DFT results

amorphous In-Zn oxide (In:Zn = 2:1), In atom (bonded to 5 O at 2.01 to 2.21 Å), defect-free, quenched sample 8
functional: HSE06 on r2SCAN geometries
remark: such values missed their lab check, which had only other elements; a learned potential made the glass
quadrupole coupling C_Q of ¹¹⁵In: 406 MHz

indium(III) phosphide (100) surface (F-43m, no. 216), 20.7 Å slab, relaxed in the 1×1 cell, cut between atomic planes 1.48 Å apart, with P outermost on one side and In on the other
functional: r2SCAN meta-GGA
remark: the clean faces are a reconstruction, which may need heat to form; may depend on the slab's thickness; on a k-mesh that may miss the band edges
calculated band gap of the slab (with its surface states): 0.00 eV

reaction SiH2Cl2* → SiH2Cl* + Cl* on Si-terminated PtSi(011) (axes b < a < c) precovered with 6.3 Cl per nm², 1.58 nm² cell
functional: harmonic transition-state theory on optB88-vdW//rev-vdW-DF2
remark: the same calculation in rev-vdW-DF2 missed its lab check on clean surfaces' barriers; the barrier may be too high, as the path starts above the reactants' lowest state; the surface itself rearranges; the layer rearranges into a higher form than its reference, and a lower one may exist
log10 of the reaction probability per collision from the gas (300 °C, if the layer doesn't block it): -21.2

amorphous oxide with a metal composition of In:Ga:Zn = 1:3:2, Ga atom (bonded to 4 O and 1 H; to 4 O without the defect; 1.79 Å from the defect) at an O vacancy holding two H (charge 0; as two H on metals; the missing O was bonded to 1 Ga and 3 Zn; nearest metals Zn at 1.7 Å, Zn at 2.0 Å, Ga at 2.3 Å, Zn at 2.9 Å and Ga at 3.2 Å)
functional: HSE06 on r2SCAN geometries
remark: such values missed their lab check; a learned potential made the glass
quadrupole coupling C_Q of ⁷¹Ga: -21.6 MHz

amorphous oxide with a metal composition of In:Ga:Zn = 2:1:3, In atom (with a share of the trapped electrons; neighbours O at 2.09, 2.14, 2.16 and 2.54 Å; nearest metal Zn at 2.52 Å; 1.72 Å from the defect) at an O vacancy (charge 0; the missing O was bonded to 3 In and 1 Zn; nearest metals In at 1.7 Å, Zn at 1.9 Å, In at 2.5 Å, In at 2.6 Å and In at 3.2 Å)
functional: HSE06 on r2SCAN geometries
remark: such values missed their lab check, which had only other elements; a learned potential made the glass; includes a lasting rearrangement of the glass
quadrupole coupling C_Q of ¹¹⁵In: 414 MHz
field-gradient asymmetry η: 0.51

tantalum disilicide (P6_222, no. 180), In_Ta
functional: optB86b-vdW on r2SCAN geometries
remark: not checked against measurements
solution energy (against bulk In and bulk Ta): 4.76 eV

Rh(100) surface carrying 7.0 adsorbed iodine atoms per nm², with no termination before adsorption, reaction HI(g) → I(surface) + 1/2 H2(g), 1.15 nm² cell
functional: r2SCAN+rVV10
remark: this method missed its lab check; its electronic state is in doubt; r2SCAN+rVV10's magnetism here may be an artefact
mean reaction energy (from zero up to this coverage): -2.35 eV

amorphous oxide with a metal composition of In:Ga:Zn = 4:1:1, O atom (bonded to 2 In and 1 Ga at 1.87 to 2.10 Å), defect-free, quenched sample 6
functional: HSE06 on r2SCAN geometries
remark: such values missed their lab check; a learned potential made the glass
quadrupole coupling C_Q of ¹⁷O: 4.57 MHz

SiF3* on Si-terminated HfSi(210) (cell axes b < c < a)
functional: rev-vdW-DF2
remark: this method missed its lab check
formation energy (against HF(g), SiH4(g) and H2(g)): -4.77 eV

hydroxylated α-Al2O3(0001) (15.3 bridging OH/nm²), band of the O-H stretch of hydrogen-bonded OH bonded to two Al (the higher in wavenumber of 2 such; one mode per cell) at the reacting site before the step O-SiMe3* + TiCl4 → O-TiCl3* + SiMe3Cl (earlier: SiMe3(NMe2) binds at O-H and loses NMe2 as HNMe2), 1.4 nm² cell
functional: r2SCAN+rVV10
remark: such values missed their lab check in r2SCAN+rVV10; rough for a hydrogen-bonded group
anharmonic wavenumber (Morse estimate): 3665 cm-1

a-In-Ga-O (cation ratio In:Ga = 2:1), O atom (neighbours Ga at 1.82 Å (which has 5 O), In at 2.09 Å (5 O), In at 2.31 Å (6 O); 2.55 Å from the defect) at interstitial H (charge -1; as H on metal; nearest metals Ga at 1.7 Å, In at 1.9 Å, Ga at 3.0 Å, In at 3.2 Å and In at 3.4 Å)
functional: r2SCAN meta-GGA
remark: not checked against measurements; a learned potential made the glass; the structure isn't a minimum in HSE06; usually not the lowest form at this charge; without the cell's charged background, about 0.2 eV higher per unit of positive charge; with the core hole its sign may differ
initial-state O 1s binding-energy shift (relative to its element's mean in the defect-free film): -0.78 eV
initial-state O 1s binding-energy shift (relative to the same atom without the defect): -0.44 eV

gallium(III) nitride (P6_3mc, no. 186), N primary knock-on atom (PKA), wurtzite structure, bonded to 4 Ga, 192-atom cell at 0 K, kicked along [-0.79 -0.21 1 -0.34], 40° from pointing at a bonded neighbour, on a line that passes 1.2 Å from the Ga atom 1.5 Å ahead, one trajectory after a recoil of 42.8 eV
functional: r2SCAN molecular dynamics
distance of the struck atom from its site (at 293.73 fs): 3.23 Å
distance of the struck atom from its site (at 440.4 fs): 2.93 Å

monoclinic zirconium oxide, Ge_Zr–Ge_Zr center, charge -1, spin 1/2, about C1 symmetry, nucleus: Ge with 5 O at 1.85 to 1.97 Å, part of the defect, 4.15 Å from the atom with the most spin
functional: r2SCAN on HSE06 geometries
remark: this charge is never the stable one; the isotropic part lacks core polarization
isotropic ⁷³Ge hyperfine coupling a: -3.20 MHz
axial ⁷³Ge hyperfine coupling b (A∥ = a + 2b): -0.07 MHz

Al_In defect near the interface between amorphous Al2O3 and the amorphous In3GaZn2O8 beneath it, 0.1 Å into the amorphous Al2O3 from interface 1, at a site bonded to 5 O
functional: r2SCAN meta-GGA
remark: one site in one model; one charge is only metastable; the glass itself may hold the carrier; involves a charge at which the stack's own anions bond to each other; the same calculation in HSE06 missed its lab check
transition level above valence band of amorphous In3GaZn2O8 (+2/+1): 0.08 eV
transition level above valence band of amorphous In3GaZn2O8 (+2/0): 0.05 eV

Ge dangling bond with mixed back-bonding (two Si, one Ge) near SiO2-covered relaxed Si0.5Ge0.5(001), 0.9 Å into the Si0.5Ge0.5 from interface 1, total charge 0, reaction: Ge-H + H′2 → Ge-H′ + HH′
functional: RPBE
remark: one path at one site in one model; the same calculation in HSE06 missed its lab check
reaction energy (final less initial state): 0.00 eV

amorphous oxide with a metal composition of In:Ga:Zn = 2:3:1, Ga atom (bonded to 4 O at 1.83 to 1.90 Å), defect-free, quenched sample 5
functional: r2SCAN meta-GGA
remark: such values missed their lab check; a learned potential made the glass
quadrupole coupling C_Q of ⁷¹Ga: 11.2 MHz
field-gradient asymmetry η: 0.43

the reaction CH3C(C)NC(CH2)NC(CH2)CH2* → CH3C(C)NCCH2* + CH2C(CH2)N* on Al/Cu-terminated η2-CuAl(001) (axes b < c < a)
functional: r2SCAN+rVV10//rev-vdW-DF2
remark: not checked against measurements
reaction energy (each species adsorbed separately): -0.58 eV

Si–C bond scission by water in the low-k SiOCH cluster model SiF3–CH3 under aqueous conditions, 6 further explicit waters, in pure water, associative path
functional: r2SCAN-D4/SMD//B3LYP-D4
remark: this method missed its lab check; in ωB97M-V/SMD it lies below a neighboring minimum, so is no barrier from that side
Gibbs energy of the second transition state relative to the separated reactants (2 H transfers, 25 °C): 18.9 kJ/mol

bare amorphous InGaZnO4, recoil ejection of Ga from the surface, kick along the outward normal to the Ga atom, which has 4 Ga-O bonds to the surface and lies 1.28 Å below the highest atom, 1.16 nm² cell at 0 K, one trajectory after a recoil of 14.85 eV
functional: r2SCAN molecular dynamics
remark: a learned potential made the glass
gain in potential energy (at 8.45 fs): 1.38 eV
gain in potential energy (at 17.68 fs): 3.14 eV
gain in potential energy (at 26.18 fs): 5.02 eV
gain in potential energy (at 37.6 fs): 6.93 eV
gain in potential energy (at 50.47 fs): 8.00 eV
gain in potential energy (at 62.11 fs): 8.41 eV

a free-standing (101) film of 4 cation layers cut from polar orthorhombic (Pca21) Hf0.5Zr0.5O2, polar axis c, Hf and Zr in alternate planes, 1×2 cell, with 1 × (O²⁻ added on the positive face and O²⁻ taken off on the negative face) per 74 Å² cell
functional: one-shot HSE06 on r2SCAN+rVV10 orbitals and geometries
remark: not checked against measurements; it may have no barrier to the lower form; only metastable; the k-mesh can miss a band edge
electron affinity (from the bulk band edge, polarization's positive face): 1.97 eV
electron affinity (from the bulk band edge, polarization's negative face): 1.95 eV

bare WC(0001), ending in W, ordered monolayer of the thiol C8H18S (R-SH → RS* + ½ H2, R = octyl)
functional: optB88-vdW on rev-vdW-DF2 geometries
remark: not checked against measurements; a small difference, which magnifies errors
reaction energy per added molecule (on going from 3.90 to 4.55 per nm², negative if favourable): -2.9 eV
reaction energy per added molecule (on going from 4.55 to 5.47 per nm², negative if favourable): -1.6 eV

a-In-Zn-O (cation ratio In:Zn = 5:1), O atom (bonded to 4 In; 3.10 Å from the defect) at interstitial H (charge -1; as a hydroxyl; nearest metals Zn at 2.2 Å, In at 2.3 Å, In at 2.6 Å, In at 2.8 Å and In at 3.4 Å)
functional: r2SCAN meta-GGA
remark: such values missed their lab check; a learned potential made the glass; it may ionize in a larger cell; metals trap two of the electrons, and in HSE06 such forms are almost never as stable as charge +1
quadrupole coupling C_Q of ¹⁷O: 1.96 MHz
field-gradient asymmetry η: 0.45

4H-SiC(0001) surface with 1 ML OH (one per outermost Si atom), ordered monolayer of the silanetriol C12H12O3Si (O-H* + R-Si(OH)3 → O-Si(OH)2R* + H2O, R = biphenyl-4-yl), 3.49 molecules per nm², 2 per cell
functional: BEEF-vdW on rev-vdW-DF2 geometries
remark: this kind of calculation missed its lab check; on the hexagonally stacked one of this polytype's two terraces; such changes were mostly too negative; the silanes aren't cross-linked; the uncoated slab has two close forms, which differ in work function
change in work function on coating (the step in the vacuum level, with no band bending): -0.65 eV

a-Ga-Zn-O (cation ratio Ga:Zn = 5:1), Ga atom (bonded to 4 O at 1.82 to 1.89 Å) (the lower in coupling of 2 such), defect-free, quenched sample 7
functional: HSE06 on r2SCAN geometries
remark: such values missed their lab check; a learned potential made the glass
quadrupole coupling C_Q of ⁷¹Ga: 8.2 MHz

N on O's site near the interface of amorphous HfO2 on amorphous InGa3Zn2O8, 0.1 Å into the amorphous InGa3Zn2O8 from interface 1, at a site bonded to 2 Hf + 1 In
functional: TASK
remark: one site in one model; shallow levels aren't counted; includes a wider rearrangement of the stack; a more oxidized form may be more stable
stable charge with the Fermi level at the VBM of amorphous InGa3Zn2O8: 5 e
stable charge with the Fermi level at the CBM of amorphous InGa3Zn2O8: -1 e

Ru (P63/mmc), Al-Ti pair (Al on Ru's site and Ti on Ru's site), 96-site supercell, 4.23 Å apart, on lattice sites 4.27 Å apart, sharing 3 host neighbours
functional: r2SCAN meta-GGA
shortest Ti-Ru distance: 2.63 Å
displacement of Ti off the lattice site: 0.02 Å

clean Re(0001), ordered monolayer of the thiol C4H10S (R-SH → RS* + ½ H2, R = butyl), 3.81 molecules per nm², 1 per cell
functional: rev-vdW-DF2
number of gauche bonds in the tails: 0 per cell
mean number of bonds to the surface: 3 per molecule
mean bond length from the molecule's S to the surface's Re: 2.39 Å

HfO2 (amorphous, 6.7 surface OH per nm²), C atom (bonded to 3 H and C; one of 3 alike) of intact adsorbed tBuNH2, coverage 0.84 per nm²
functional: r2SCAN+rVV10
remark: one small patch, and a learned potential made the glass
shortest bond length C-H: 1.09 Å
longest bond length C-H: 1.10 Å
bond length C-C: 1.52 Å
height above the adsorbate-free surface's top heavy atom: -0.5 Å

inward diffusion of H at the Si-terminated MnP-type RhSi(011) surface, axes b < a < c, the most weakly bound atom of an adsorbed layer of 10.1 H atoms/nm² (8 per cell), with the others left on the surface, from its most stable site on the surface to that up to 2.15 Å deep, no tunneling
functional: rev-vdW-DF2 + harmonic transition-state theory
remark: not checked against measurements
log10 of the rate constant in s⁻¹ (200 °C): 1.5
log10 of the rate constant in s⁻¹ (300 °C): 3.5
log10 of the rate constant in s⁻¹ (400 °C): 4.9

the gas-phase abstraction Hf(CH3O)4 + NH2 → Hf(CH3O)3(HCHO) + NH3
functional: ωB97X-D3(BJ)
Hirshfeld charge on the Hf in the first product: 0.89 e
N-H distance (new bond in the second product): 1.01 Å
N-H Mayer bond order (new bond in the second product): 1.00
Hirshfeld charge on the N in the second product: -0.33 e

one Y atom on free-standing monolayer InSe with one Se vacancy in the upper face
functional: RPBE on r2SCAN+rVV10 geometries
remark: not checked against measurements; may not be converged; a trap on the path costs more to leave; from below, a trap on the path costs more to leave
barrier to pass through the sheet from where it lands (from above): 1.01 eV
barrier to pass through the sheet from where it lands (from below): 0.83 eV

amorphous WO3, reaction W-O + H2 → W-H + H-O of one molecule with one W-O bond, at one 1.69 Å bond picked as typical, with the attacked W bonded to 5 O, and the leaving O to 1 W
functional: r2SCAN on r2SCAN+rVV10 geometries
remark: the same calculation in r2SCAN+rVV10 missed its lab check on reaction energies; a learned potential made the glass; its cells are open ones, with large voids; the search is unsure in glasses with a metal; reducing the cations instead may be far more favourable; the attacked bond doesn't fully break
reaction energy (from the free gas and the empty glass, negative if favourable): 1.00 eV